DFT results

| crystal | space group | system | theory | thermoelectric power at 900 K and a carrier density of 1e+18 cm⁻³ [μV K⁻¹] | thermoelectric power at 900 K and a carrier density of 1e+19 cm⁻³ [μV K⁻¹] | thermoelectric power at 900 K and a carrier density of 1e+20 cm⁻³ [μV K⁻¹] | thermoelectric power at 900 K and a carrier density of 1e+21 cm⁻³ [μV K⁻¹] |
|---|---|---|---|---|---|---|---|
| Ba₃(BO₃)(PO₄) | P6₃mc, No. 186 | electrons as charge carriers | r²SCAN + spin-orbit coupling | -589 | -392 | -201 | -56 |